## CaF2-type NiSi2, arsenic dopant on a silicon site
DFT (PBEsol) results
remark: not checked against measurements
relaxation volume: 5.1 Å^3
strain derivative of the formation energy under tensile biaxial strain in the (001) plane: -29 meV/%
dE_f/dε (uniaxial stress ∥ [100], tensile ε > 0): -9 meV/%

## beta-Si3N4 (P63/m), pair made of an aluminum dopant on a silicon site and interstitial hydrogen, most favourable atomic arrangement for each defect charge
hybrid DFT (HSE06) results
remark: the pair may not be bound; not checked against measurements
relaxation volume in charge state -2 with the Fermi level at the valence band maximum: 9.0 Å^3
relaxation volume of the defect with charge -2, electron chemical potential at the CBM: 4.6 Å^3
change in formation energy per unit tensile biaxial strain in the (001) plane for charge state -2 with the Fermi level at the valence band maximum: -254 meV/%
strain derivative of the defect formation energy for uniaxial stress along [100] (tensile strain positive), charge state -2, EF at the VBM, minimum over defect orientations: -127 meV/%
maximum strain derivative of the defect formation energy over orientations, uniaxial tension along [100], charge state -2, Fermi level at the VBM: -31 meV/%

## Rh (Fm-3m), migration of the carbon interstitial, highest-energy TS for 3D migration, C neighbors: 4 Rh
DFT (r2SCAN) results
remark: rough, from a coarse k-mesh
relaxation volume: 11.2 Å^3

## cubic In2O3, tin dopant on an indium site, most favourable atomic arrangement for each defect charge
DD-r²SCAN results
remark: not checked against measurements
relaxation volume in charge state +1 with the Fermi level at the valence band maximum: -2.0 Å^3
relaxation volume of the defect with charge +1, electron chemical potential at the CBM: 3.7 Å^3
change in formation energy per unit tensile biaxial strain in the (001) plane for charge state +1 with the Fermi level at the valence band maximum: 23 meV/%
strain derivative of the defect formation energy for uniaxial stress along [110] (tensile strain positive), charge state +1, EF at the VBM, minimum over defect orientations: 0 meV/%
maximum strain derivative of the defect formation energy over orientations, uniaxial tension along [110], charge state +1, Fermi level at the VBM: 16 meV/%

## Al2Sc (Fd-3m), Cl substituting for Al in an off-center position
DFT (r2SCAN) results
ΔV_rel, 192-site supercell: 9.1 Å^3
shortest defect–Al distance: 2.42 angstrom
off-center displacement of the Cl defect atom: 1.02 angstrom

## hexagonal GaN, silver dopant on a gallium site, most favourable atomic arrangement for each defect charge
hybrid DFT (HSE06) results
remark: not checked against measurements
relaxation volume in charge state -1 with the Fermi level at the valence band maximum: 8.0 Å^3
relaxation volume of the defect with charge -1, electron chemical potential at the CBM: 1.9 Å^3
change in formation energy per unit tensile biaxial strain in the (001) plane for charge state -1 with the Fermi level at the valence band maximum: -182 meV/%
strain derivative of the defect formation energy under uniaxial tension along [100], charge state -1, Fermi level at the VBM: -62 meV/%

## ZB InP, interstitial oxygen, ground-state configuration along the migration path
DFT (r2SCAN) results
remark: this method missed its lab check
defect relaxation volume for q = 0: 13.8 Å^3

## B2 NiAl (Pm-3m), Mn on Ni's site
RPBE results
remark: not checked against measurements
relaxation volume: 0.8 Å^3
solute local moment: 0.7 μ_B
change in total magnetic moment due to the defect: 1.1 μ_B
strain derivative of the formation energy under tensile biaxial strain in the (001) plane: -5 meV/%
dE_f/dε (uniaxial stress ∥ [100], tensile ε > 0): -1 meV/%

## HfZrO4 (Pc), Al on Zr's site next to interstitial H, an ordered alloy, in its lowest form at each charge
DD-r²SCAN results
remark: not checked against measurements
relaxation volume in charge state -2 with the Fermi level at the valence band maximum: 1.1 Å^3
relaxation volume of the defect with charge -2, electron chemical potential at the CBM: -3.2 Å^3
change in formation energy per unit tensile biaxial strain in the (001) plane for charge state -2 with the Fermi level at the valence band maximum: 56 meV/%
strain derivative of the defect formation energy under uniaxial tension along [100], charge state -2, Fermi level at the VBM: 18 meV/%

## Al3Sc (Pm-3m), tungsten dopant on an aluminum site
DFT (r2SCAN) results
ΔV_rel, 216-site supercell: 2.2 Å^3
shortest defect–Al distance: 2.79 angstrom
Bader net charge of the tungsten atom forming the defect: -2.04 e

## 4H-SiC, zirconium dopant on a silicon site, most favourable atomic arrangement for each defect charge
DD-r²SCAN results
remark: not checked against measurements
defect relaxation volume for q = 0: 10.7 Å^3
rate of change of formation energy with (001) in-plane biaxial tensile strain at charge 0: -336 meV/%
formation energy change per unit tensile strain under [100] uniaxial stress, defect charge 0: -134 meV/%

## zinc-blende GaAs (F-43m), arsenic-on-gallium antisite defect, most favourable atomic arrangement for each defect charge
hybrid DFT (HSE06) results
relaxation volume in charge state +2 with the Fermi level at the valence band maximum: 6.7 Å^3
relaxation volume of the defect with charge +2, electron chemical potential at the CBM: 44.2 Å^3
change in formation energy per unit tensile biaxial strain in the (001) plane for charge state +2 with the Fermi level at the valence band maximum: -35 meV/%
strain derivative of the defect formation energy under uniaxial tension along [110], charge state +2, Fermi level at the VBM: -17 meV/%

## C (Fd-3m), pair made of substitutional boron and interstitial hydrogen, most favourable atomic arrangement for each defect charge
DFT (r2SCAN) results
defect relaxation volume for q = 0: 4.4 Å^3
lowest (most negative or least positive) strain derivative of the formation energy among defect orientations, (001) biaxial tension, q = 0: -233 meV/%
largest (most positive or least negative) strain derivative of the formation energy among defect orientations, (001) biaxial tension, q = 0: -201 meV/%
minimum ∂E_form/∂ε over orientations, uniaxial tension along [110] with lateral relaxation, charge state 0: -144 meV/%
strain derivative of the defect formation energy for uniaxial stress along [110] (tensile strain positive), charge state 0, maximum over defect orientations: -86 meV/%

## wurtzite AlN (P63mc), vacancy of Al next to interstitial H, in its lowest form at each charge
DFT (r2SCAN) results
remark: not checked against measurements
relaxation volume in charge state -2 with the Fermi level at the valence band maximum: 4.2 Å^3
relaxation volume of the defect with charge -2, electron chemical potential at the CBM: -9.3 Å^3
change in formation energy per unit tensile biaxial strain in the (001) plane for charge state -2 with the Fermi level at the valence band maximum: -312 meV/%
strain derivative of the defect formation energy for uniaxial stress along [100] (tensile strain positive), charge state -2, EF at the VBM, minimum over defect orientations: -120 meV/%
maximum strain derivative of the defect formation energy over orientations, uniaxial tension along [100], charge state -2, Fermi level at the VBM: -107 meV/%

## Pt2Al3 (P-3m1), platinum-on-aluminum antisite defect, Al (1a) site
DFT (r2SCAN) results
ΔV_rel, 180-site supercell: 4.2 Å^3
shortest defect–Pt distance: 2.65 angstrom
off-center displacement of the Pt defect atom: 0.44 angstrom
Bader net charge of the platinum atom forming the defect: -0.88 e

## TiSi2 (Cmcm), off-center O on Ti's site
DFT (r2SCAN) results
ΔV_rel, 216-site supercell: 2.3 Å^3
shortest defect–Si distance: 1.76 angstrom
off-center displacement of the O defect atom: 1.37 angstrom
Bader net charge of the oxygen atom forming the defect: -1.79 e

## diamond cubic Si (Fd-3m), Te on Si's site, in its lowest form at each charge
DFT (r2SCAN) results
defect relaxation volume for q = 0: 10.9 Å^3
rate of change of formation energy with (001) in-plane biaxial tensile strain at charge 0: -84 meV/%
formation energy change per unit tensile strain under [110] uniaxial stress, defect charge 0: -39 meV/%

## rutile GeO2 (P42/mnm), Ni on Ge's site, in its lowest form at each charge
DD-r²SCAN results
remark: not checked against measurements
relaxation volume in charge state -2 with the Fermi level at the valence band maximum: 6.5 Å^3
relaxation volume of the defect with charge -2, electron chemical potential at the CBM: -10.2 Å^3

## Zr4Al3 (P6/mmm), aluminum-on-zirconium antisite defect, 2-fold Wyckoff position with 6mm site symmetry
DFT (r2SCAN) results
ΔV_rel, 112-site supercell: -6.0 Å^3
Bader charge of the Al antisite atom: -0.34 e

## Cu (Fm-3m), substitutional rhenium
RPBE results
remark: the same calculation in PBEsol missed its lab check
relaxation volume: 3.6 Å^3
strain derivative of the formation energy under tensile biaxial strain in the (111) plane: -36 meV/%
dE_f/dε (uniaxial stress ∥ [100], tensile ε > 0): -5 meV/%

## hexagonal La2O3 (P-3m1), pair made of an aluminum dopant on a lanthanum site and a native oxygen interstitial, most favourable atomic arrangement for each defect charge
hybrid DFT (HSE06) results
remark: not checked against measurements
relaxation volume in charge state -2 with the Fermi level at the valence band maximum: 6.3 Å^3
relaxation volume of the defect with charge -2, electron chemical potential at the CBM: 4.6 Å^3
change in formation energy per unit tensile biaxial strain in the (001) plane for charge state -2 with the Fermi level at the valence band maximum: 55 meV/%
strain derivative of the defect formation energy for uniaxial stress along [100] (tensile strain positive), charge state -2, EF at the VBM, minimum over defect orientations: -31 meV/%
maximum strain derivative of the defect formation energy over orientations, uniaxial tension along [100], charge state -2, Fermi level at the VBM: 29 meV/%

## W (Im-3m), substitutional antimony
DFT (r2SCAN) results
remark: the same calculation in PBEsol missed its lab check
relaxation volume: 3.5 Å^3
strain derivative of the formation energy under tensile biaxial strain in the (110) plane: -83 meV/%
dE_f/dε (uniaxial stress ∥ [100], tensile ε > 0): -32 meV/%

## θ-Al2O3 (C2/m), interstitial hydrogen, most favourable atomic arrangement for each defect charge
DFT (r2SCAN) results
remark: not checked against measurements
relaxation volume in charge state +1 with the Fermi level at the valence band maximum: 2.5 Å^3
relaxation volume of the defect with charge +1, electron chemical potential at the CBM: 9.7 Å^3
change in formation energy per unit tensile biaxial strain in the (001) plane for charge state +1 with the Fermi level at the valence band maximum: -68 meV/%
strain derivative of the defect formation energy under uniaxial tension along [100], charge state +1, Fermi level at the VBM: -33 meV/%

## monoclinic HfO2 (P21/c), C on O's site next to interstitial Cu, in its lowest form at each charge
DD-r²SCAN results
remark: not checked against measurements
relaxation volume in charge state -1 with the Fermi level at the valence band maximum: 14.5 Å^3
relaxation volume of the defect with charge -1, electron chemical potential at the CBM: 13.3 Å^3
change in formation energy per unit tensile biaxial strain in the (001) plane for charge state -1 with the Fermi level at the valence band maximum: -208 meV/%
strain derivative of the defect formation energy under uniaxial tension along [100], charge state -1, Fermi level at the VBM: -143 meV/%